Computed values

With PBEsol, we obtain for Zn$_2$Fe (space group Pnma) a density of 8.237 g/cm³, a mean distance to the nearest neighbour of 2.517 Å, a lattice constant a of 5.290 Å, a lattice constant b of 3.549 Å, a lattice constant c of 8.014 Å and a mean distance from the Zn site to its 12 nearest neighbours of 2.616 Å.
With r²SCAN, we obtain for Sr$_4$SSe$_3$ (space group Cmmm) an energy of formation of -2.39 eV/atom.
Calculations on ZrHf$_5$C$_2$P$_2$ (space group Amm2) (+1.5% equibiaxial strain in (100)) with PBEsol yield a volume of 15.9 Å³/atom.
Calculations on SnNiPd$_2$ (space group P4/mmm) with PBEsol yield a volume of 14.7 Å³/atom.
Calculations on C$_3$IN (space group P2$_1$/m) with r²SCAN yield a calculated band gap of 3.56 eV.
With HISS, we obtain for FeCoSi (space group Pnma) (at 2.5 GPa) (remark: doubtful: the run may have ended in a false, metastable or unconverged electronic or spin state) a density of states within about 0.4 eV of the Fermi level of 0.257 states/eV per atom, a spin polarisation near the Fermi level of -28.30 % and a largest spin moment on one atom of 2.868 μB.
Calculations on rutile MgF$_2$ (space group P4$_2$/mnm) (+1% equibiaxial strain in (110)) with r²SCAN yield a lowest optical phonon at the zone centre (negative if imaginary) of 90.99 cm⁻¹, a mean electronic relative permittivity of 1.949 and a long-wavelength refractive index (mean over directions) of 1.396. Experimentally, unstrained MgF2 (P42/mnm) has a refractive index of 1.385 (at 546 nm). Experimentally, unstrained MgF2 (rutile, P42/mnm) has an electronic permittivity of 1.91.
With r2SCAN+SOC, we obtain for Sc2Rh4Ag2B (space group I4/mmm) a density of states within about 0.2 eV of the Fermi level of 0.270 states/eV per atom.
With SevenNet-l3i5 (machine-learned potential), we obtain for PtRu$_5$CoW$_5$ (space group Imm2) an energy of formation of -0.04 eV/atom.
Calculations on Ga$_6$PtCa (space group P4/mmm) (+1% equibiaxial strain in (001)) with PET-OMAD-S (machine-learned potential) yield a volume of 18.7 Å³/atom.
Calculations on Zn$_2$MgSSe$_2$ (space group Imm2) with HSE06 yield an energy of formation of -1.08 eV/atom.
Calculations on Cd3Al2P4 (space group C2/c) with PBEsol (remark: doubtful) yield a mean electronic relative permittivity of 12.50 and a long-wavelength refractive index (mean over directions) of 3.535.
With HSE06, we obtain for Zn$_6$MgS$_6$Se (space group R3m) (pressurized to 1.5 GPa) a lattice constant a of 3.859 Å, a lattice constant c of 66.31 Å, a density of 4.007 g/cm³, a mean distance to the nearest neighbour of 2.347 Å, a shortest distance from Mg to its first shell of neighbours of 2.390 Å and a longest distance from Mg to its first shell of neighbours of 2.436 Å.
With r2SCAN+rVV10, we obtain for CuAgPtCo (space group Pmm2) an energy of formation of 0.11 eV/atom.
Calculations on GaInPd$_4$Nb$_2$ (space group Pmmm) with SevenNet-l3i5 (machine-learned potential) (remark: without LO-TO splitting) yield a top optical phonon of 206 cm-1.
Calculations on Ni$_4$Pd$_3$Co (space group I4/mmm) with r²SCAN yield a net moment of 0.79 μB/atom.
Calculations on HgPbBaO$_2$Cl$_2$ (space group Cm) with PBEsol (remark: without LO-TO splitting) yield a top optical phonon of 578 cm-1.
With r2SCAN+rVV10, we obtain for Pb2SnS3 (space group Amm2) a mean electron mass of 0.24 m_e.
With rev-vdW-DF2, we obtain for In$_2$SrO$_4$ (space group I4/mmm) an elastic Debye temperature of 390.2 K.
Calculations on Rb$_2$TeO$_2$F$_4$ (space group I4/m) with GW (G0W0 from r2SCAN) yield a calculated band gap of 7.48 eV.
With PBEsol+D3(BJ), we obtain for ordered Zn0.5Cd0.5S0.25Se0.25Te0.5 (space group Amm2) (biaxial ε∥ = -1.6%, (001) plane) (remark: doubtful: the differences between the cells may be largely numerical noise or rounding) a mean electron mass of 0.09 m_e.
With r2SCAN+rVV10, we obtain for Sn$_6$AuCu$_3$ (space group R$\bar{3}$m) an energy of formation of 0.00 eV/atom.
Calculations on CBr$_4$ (space group I$\bar{4}$2m) with GW (G0W0 from HSE06) yield an onset of strong absorption (10 per μm) of 6.947 eV, a reflectance at 589 nm of 7.064 %, a refractive index at 589 nm of 1.724, an extinction coefficient at 589 nm of 0.000, a refractive index at 193 nm of 2.021 and an extinction coefficient at 193 nm of 0.001. In the lab, CBr4 (monoclinic, C2/c) shows a refractive index of 1.71 (at 589 nm, least principal value).
Calculations on Zr$_2$HfN (space group Cmc2$_1$) (-3% equibiaxial strain in (010)) with PET-OMat-S (machine-learned potential) yield an energy relative to the unstrained cell of 22.79 meV/atom and a mean in-plane stress, positive in tension of -7.206 GPa.